Crystal	Space group	Case	Method	Remark	Result
the reaction SiFN(CH3)2* → SiN(CH3)2* + F* on Si-terminated MnP-type RhSi(011) (axes b < a < c)	-	-	rev-vdW-DF2	not checked against measurements	ΔE_rxn (species adsorbed separately) 0.40 eV
gas-phase fragmentation of C₂F₅CH=CH₂ into CH₂CHCF₂CF₂ and atomic fluorine	-	parent molecule: 3,3,4,4,4-pentafluoro-1-butene	ωB97M-V//ωB97X-D3(BJ)	not checked against measurements	bond strength (BDE, 0 K) 5.40 eV
m-ZrO₂ (P21/c)	-	in-plane lattice fixed to the polar phase's (111) plane at 0% biaxial strain, most stable orientation of this phase	r2SCAN	not checked against measurements; the monoclinic phase is strongly distorted	mean static relative permittivity at constant strain 26.8; static permittivity normal to the film at fixed strain, with its long axis at about 55° to the film's normal, its twofold axis at about 55° to the film's normal and the normal within its acute angle 22.9; average high-frequency dielectric constant ε∞ 4.85; ε_min^S (static, smallest principal value) 17.2; intermediate principal low-frequency dielectric constant at constant strain, ionic plus electronic 25.3; maximum principal value of the clamped static dielectric tensor (constant strain) 37.9
beta-Si3N4	P63/m	Ag on Si's site, in its lowest form at each charge	HSE06	not checked against measurements	charge-state transition level (2−/3−) referenced to the VBM 3.20 eV; d(ET − EV)/dp, -2/-3 level 13 meV/GPa; ∂(E_CBM − ε(-2/-3))/∂P 1 meV/GPa
ZnInGaO₄	R3m, No. 160	B-for-Ga substitution	HSE06	the carriers may be the host's own; a charge may not be stable	highest stable charge state 2 e
amorphous indium gallium zinc oxide with an atomic ratio of In:Ga:Zn = 4:1:1	-	Ga atom (bonded to 4 O; 3.19 Å from the defect) at interstitial H (charge -1; as H on metal; nearest metals In at 1.9 Å, Zn at 2.0 Å, In at 2.0 Å, Ga at 3.2 Å and In at 3.5 Å)	HSE06 on r2SCAN geometries	such values missed their lab check; a learned potential made the glass; usually not the lowest form at this charge	⁷¹Ga quadrupolar coupling constant C_Q 20.3 MHz
loss of one H atom from adsorbed CH₃CHC to the Ir(111) surface, leaving CH₂CHC* and H*	-	-	rev-vdW-DF2	not checked against measurements	ΔE_rxn (species adsorbed separately) 0.05 eV
amorphous sp²-bonded BN	-	one Ne atom, at one cell's bottleneck, in a ring of 9 B and 9 N atoms, centred 2.17 Å from the nearest atom of the undisturbed glass, closest contact Ne to N 2.36 Å	rev-vdW-DF2 on r2SCAN+rVV10 geometries	not checked against measurements; the glass is a bond-switching model; counted from a lower form of the glass	diffusion barrier (highest point on the lowest-barrier path through the glass, relative to the lowest-energy site) 0.67 eV